DFT results

When the (100) surface of Zn6TeS2Se3 (C2) (17.9 Å film) is calculated with GGA-PBEsol, the surface energy is 0.46 J/m2.
When the TiTaSi4 (100) surface (C2/m) (20.4 Å thick film) is calculated with LDA (remark: doubtful: it includes the strain energy of another functional's geometry), the surface energy is 1.86 J/m2.
When the PbSn (11-20) surface (R-3m) (8.5 Å thick film) is calculated with MACE-MPA-0 (machine-learned potential), the surface energy is 0.29 J/m2.
When the Mg2CdO3 (010) surface (Immm) (6.7 Å thick film) is calculated with LDA (VWN) (remark: doubtful: it includes the strain energy of another functional's geometry), the surface energy is 0.94 J/m2.
We ran LDA on the (010) surface of Mo2AsP (Pmc21) (19.2 Å film) (remark: doubtful: it includes the strain energy of another functional's geometry) and found that its surface energy is 2.62 J/m2.
When the CrRuCuIn (110) surface (P4mm) (9.1 Å thick film) is calculated with GGA-PBEsol (remark: not the ground state; doubtful: the cells may differ in a second way, such as a distortion that only some of them made, so their differences needn't come from the stated change), the surface energy is 1.01 J/m2.
When the ordered RuGe0.5Si0.5 (001) surface (P2_1) (4.8 Å thick film) is calculated with GGA-PBEsol, the surface energy is 2.33 J/m2.
When the LaNiC2 (010) surface (Amm2) (4.6 Å thick film) is calculated with vdW-DF-cx (remark: doubtful: it includes the strain energy of another functional's geometry), the surface energy is 2.11 J/m2.
When the ordered Zr0.5Ti0.5O2 (001) surface (P2_1) (5.1 Å thick film) is calculated with SevenNet-0 (machine-learned potential), the surface energy is 1.91 J/m2.
We ran LDA on the Ti2PtZn (110) surface (P4mm) (9.1 Å thick film) (remark: doubtful: it includes the strain energy of another functional's geometry) and found that its surface energy is 1.83 J/m2.
We ran LDA on the Al3P2As (11-20) surface (P3m1) (9.8 Å thick film) (remark: doubtful: it includes the strain energy of another functional's geometry) and found that its surface energy is 1.03 J/m2.
When the (100) surface of In2Ga3As5 (C2) (13.8 Å film) is calculated with GGA-PBE (remark: doubtful: it includes the strain energy of another functional's geometry), the surface energy is 0.66 J/m2.
We ran GGA-PBE on the PtNiSi (100) surface (I-4m2) (9.7 Å thick film) (remark: doubtful: it includes the strain energy of another functional's geometry) and found that its surface energy is 1.48 J/m2.
When the HfSiC2 (11-20) surface (R3m) (9.8 Å thick film) is calculated with GGA-PBE (remark: doubtful: it includes the strain energy of another functional's geometry), the surface energy is 1.37 J/m2.
We ran GGA-PBEsol on the (110) surface of Nb (Im-3m) (9.2 Å film) and found that its surface energy is 2.29 J/m2. Experiment gives Nb (Im-3m) a mean surface energy of 2.1 J/m² (high temperature, printed temperature unit doubtful).
When the fcc La (311) surface (10.8 Å thick film) is calculated with GGA-PBEsol, the surface energy is 0.95 J/m2.